trigonal CeTi2O6 (space group P-31m, trigonal)
functional: DFT-PBEsol
elastic constant C13: 127.0 GPa
elastic constant C33: 212.3 GPa
elastic constant C44: 51.96 GPa
Poisson's ratio (Voigt–Reuss–Hill average): 0.350
longitudinal sound velocity v_l (polycrystalline): 7.080 km/s
polycrystalline transverse sound velocity: 3.397 km/s